orthorhombic Nb2BaO6 (C222_1) was studied in DFT (r2SCAN), where its volumetric mass density equals 5.61 g/cm³, its E_compound − E_competing phases equals 7 meV atom⁻¹ and its cohesion energy equals 6.66 eV per atom. Measurements on Nb2BaO6 (orthorhombic) find a density of 5.44 g/cm³ (298 K). BiMg2O2(PO4) (Cmcm) was studied in DFT (r2SCAN), where its net spin moment equals 0.00 μ_B/atom. The (110) face of L21 InZrPd2 was studied in DFT (r2SCAN), where its electron work function equals 4.03 eV. Ir3UB2 (P6/mmm) was studied in time-dependent LDA, where its main EELS peak energy (TDDFT) equals 31.4 eV. Within phonons alone in r²SCAN, at 300 K, Mo3Si4 (I4/mmm) is found to have a conduction-electron mean free path at 300 K calculated with r2SCAN plus any correction for spin-orbit interaction of 10.4 nm and a phonon-limited electrical resistivity at 300 K of 37.53 μΩ·cm. Within DFT (r2SCAN), Sc5SiSe5 (Cm) is found to have an atomic volume of 22.1 Å³/atom. Hg2SiO4 (Pnma) (gap: HSE06, wavelength: 589, thickness: 500) was studied in an independent-particle absorption spectrum (r²SCAN, shifted to HSE06's gap), where its calculated absorption onset offset E_onset − Eg equals 0.66 eV, its optical constant n at 589 nm equals 2.04 and its Δn at 589 nm equals 0.128. In the lab, Hg2SiO4 (phase not stated) shows a refractive index of 1.89 (at 589 nm, middle principal value). Within Boltzmann equation in r²SCAN+U, with O's mass set to 64, double perovskite TiNiLa2O6 (temperature: 300, mass of: O, mass: 64.0) is found to have a mean relative phonon linewidth at 300 K (BTE, r2SCAN+U, one element's mass changed) of 2.10 %, a relative coherence contribution to the lattice thermal conductivity at 300 K (BTE, r2SCAN+U, mass of one element modified) of 15.00 %, a ratio of four-phonon to total scattering for heat-transporting modes at T = 300 K in an r2SCAN+U BTE calculation with the mass of one atomic species altered of 8.0 % and a κ-weighted median phonon MFP at 300 K with mass substitution on one element (Boltzmann transport, r2SCAN with Hubbard U) of 24.3 nm. InSc3S6 (C2/c) (temperature: 300) was studied in Boltzmann equation in r²SCAN+rVV10, where its Tr(κL)/3 at 300 K from DFT (r2SCAN) and the Boltzmann transport equation equals 2.53 W/m·K, its lattice contribution to the thermal conductivity along the least conducting axis at 300 K, calculated by solving the BTE with the r²SCAN functional equals 2.32 W/m·K, its max-to-min anisotropy ratio of the phonon thermal conductivity at 300 K from r²SCAN BTE calculations equals 1.19, its r2SCAN BTE mode-averaged phonon linewidth normalized by frequency at 300 K equals 2.23 % and its fraction of the phonon thermal conductivity carried by interband tunneling at 300 K (r2SCAN BTE) equals 13.41 %. Within G0W0@HSE06 with spin-orbit coupling, HgSnAs2 (I-42d) is found to have an E_inv (G0W0, negative for inverted bands) of -0.63 eV and a G₀W₀ margin of the topological class of 0.10 eV. ZrScN (P-6m2) was studied in DFT (r2SCAN), where its formation energy per atom equals -1.38 eV per atom. Within DFT (r2SCAN), Ge3As2O9 (P6_3/m) is found to have a volumetric mass density of 4.02 g/cm³, an E_compound − E_competing phases of 54 meV atom⁻¹ and a cohesion energy of 4.63 eV per atom. Within r²SCAN+rVV10, half-Heusler PtScSb is found to have an atomic volume of 21.1 Å³/atom. BaPo (Fm-3m) was studied in HSE06, with r²SCAN's spin-orbit correction, where its calculated bandgap of the photodiode absorber equals 1.34 eV. BaMn2P2 (I4/mmm) was studied in Boltzmann equation in r²SCAN, where its fraction of the phonon thermal conductivity carried by interband tunneling at 300 K (r2SCAN BTE) equals 1.12 % and its r2SCAN BTE mode-averaged phonon linewidth normalized by frequency at 300 K equals 0.98 %. Ba2CuUO6 (I4/m) was studied in r²SCAN+U, where its maximum local magnetic moment equals 0.69 μB, its spontaneous magnetization equals 0.00 T and its energy change from FM to the most stable non-FM ordering equals -1 meV per magnetic atom. The (100) face of AlV (P4/mmm) was studied in DFT (r2SCAN), where its electron work function equals 4.01 eV. Within DFT (r2SCAN), Al2Cd3Ge3O12 garnet is found to have a volumetric mass density of 6.02 g/cm³, an E_compound − E_competing phases of -32 meV atom⁻¹ and a cohesion energy of 4.90 eV per atom. In the lab, it shows a density of 5.97 g/cm³ (garnet, powder, buoyancy in n-octane). Within hybrid DFT (HSE06), Bi3SbO7 (Cmcm) (carriers: electrons) is found to have a HSE06 conduction-band effective mass in the light-mass direction neglecting spin–orbit interaction of 0.60 m_e, a largest principal electron effective mass (HSE06, no spin-orbit coupling) of 1.85 m_e, an assured DOS mass md* for electrons from non-SOC HSE06 of 1.30 m_e, a HSE06 electron complexity factor without spin-orbit coupling of 4.3, an assured Fermi surface complexity factor for electrons from HSE06 without spin-orbit coupling of 2.2 and a smallest direct gap from the lowest conduction band to the next higher band near the conduction band minimum (HSE06, no spin-orbit coupling) of 0.00 eV. ordered NiGe0.25Si0.75 (P2_1/m) was studied in DFT (r2SCAN), where its volumetric mass density equals 6.64 g/cm³, its E_compound − E_competing phases equals 23 meV atom⁻¹, its cohesion energy equals 4.97 eV per atom and its DOS at EF equals 0.26 per eV per atom. Within DFT (r2SCAN), NaSi2N3 (Cmc2_1) is found to have an elastic shear modulus of 125 GPa and an E of 311 GPa. BiYSe2 (R-3m) was studied in r²SCAN+rVV10, with independent particles, where its film extinction coefficient at 248 nm equals 1.32 and its Re(ñ) of the film at 248 nm equals 1.75. Within DFT (r2SCAN), HfGeSe (P4/nmm) is found to have a hyperbolic bandwidth of 0.45 eV, a chroma in the L*a*b* color space of 2, a lightness index L* of 70.5, a CIELAB a* of -2, a CIELAB yellow-blue coordinate b* of -2 and a minimum plasma energy over polarizations of 1.07 eV. VTiCrTe4 (Cm) was studied in DFT (r2SCAN) (remark: without scattering by electrons or spins), where its a-axis lattice thermal conductivity at 300 K (r2SCAN, phonon BTE) equals 1.84 W/m·K, its r2SCAN lattice thermal conductivity κL in the b direction at 300 K from the phonon Boltzmann equation equals 2.15 W/m·K, its lattice thermal conductivity along the c axis at 300 K (BTE, r2SCAN) equals 1.80 W/m·K, its isotope-pure κph at T = 300 K, averaged over directions (BTE, r2SCAN) equals 2.02 W/m·K and its largest principal value of the r2SCAN BTE lattice thermal conductivity tensor at 300 K equals 2.15 W/m·K. Zn2Er (Imma) was studied in DFT (r2SCAN), where its formation energy per atom equals -0.46 eV per atom. The (31-2) surface of BaSrCoN2 (C2/m) was studied in DFT (r2SCAN), where its specific surface energy equals 0.58 J/m². In3Ca9O2 (P-3m1) was studied in r²SCAN, with independent particles, where its film extinction coefficient at 193 nm equals 1.54 and its Re(ñ) of the film at 193 nm equals 0.96. Within hybrid DFT (HSE06), huntite-type YGa3(BO3)4 (R32) is found to have a calculated smallest direct band-gap energy Eg,dir of 7.10 eV. Ga3LiP2Se2 (P-4m2) was studied in DFT (r2SCAN), where its volumetric mass density equals 4.18 g/cm³ and its cohesion energy equals 3.52 eV per atom. Within a fit to the RPA's screening (on r²SCAN's bands), AsSe2 (P2_1) is found to have a screening parameter μ of 1.20 Å⁻¹. Within DFT (r2SCAN), RuSb4 (C2/m) is found to have a formation energy per atom of -0.12 eV per atom. Within HSE06+D3, Ba2SeO5 (Pnma) is found to have a formation energy per atom of -2.05 eV per atom.